Simulation summary

DFT-LDA run on RuCu4Al5 (P4/m) finished: DOS within ~0.2 eV of EF = 0.210 states/eV per atom
SOGGA run on Ra2TeF2 (I4/mmm) finished: calculated electronic band gap = 2.46 eV